polar orthorhombic (Pca21) ZrO2 with La on 12.5% of the cation sites and F on 6.25% of the anion sites, stress-free, one quasi-random Zr28La4O60F4 cell, uniform polarization reversal through the tetragonal structure | HSE06 on r²SCAN+rVV10 geometries (remark: not checked against measurements) | switching barrier: 45.1 meV per formula unit
Pca2₁ ZrO2 with 3.12% Ca on cation sites, compensated by vacancies on 1.56% of O sites, (111) epitaxial film, biaxial strain of +3%, alloy modelled by one Zr31CaO63 SQS, spatially uniform switching where the spacer layers turn polar and the polar layers turn into spacers | PBEsol (remark: not checked against measurements) | switching barrier: 15.5 meV per formula unit | energy of the reversed state relative to the start, with the dopants left in place: 9.2 meV per formula unit | spontaneous polarization (half the charge switched along c): 39.8 μC/cm²
B4-type AlN with 16.7% of its cation sites occupied by In, columnar dopant ordering along the c axis, Al40In8N48 cell at zero stress, uniform ferroelectric switching through the h-BN-like structure | HSE06 on r²SCAN+rVV10 geometries (remark: not checked against measurements) | switching barrier: 329.3 meV per formula unit
polar orthorhombic (Pca21) HfO2 with Ca on 3.12% of the cation sites and compensating vacancies on 1.56% of the O sites, (111) film at -2% biaxial strain, one quasi-random Hf31CaO63 cell, uniform polarization reversal with oxygen crossing the cation planes, through Pbcm | LDA (remark: not checked against measurements) | switching barrier: 146.0 meV per formula unit | energy of the reversed state relative to the start, with the dopants left in place: 0.3 meV per formula unit | spontaneous polarization (half the charge switched along c): 64.8 μC/cm²